{"formula": "W4Se7Te", "sg": "Cm", "case": "+2.4% biaxial strain in the (100) plane, other dimensions held", "xc": "PBE+D3(BJ)", "mean electron mass [electron masses]": 0.46}